Simulation summary

- 4H-SiC (000-1) surface with the remaining sites H-covered, reaction SiH2(g) → SiH2* (addition to dangling bonds; one Si atom bonds to the bare site) at a bare C atom, co-adsorbed H on an adjacent C, slab supercell with 0.98 nm² surface area per side: r2SCAN+rVV10 Si–C distance for the bond formed in the reaction, in the product 1.86 angstrom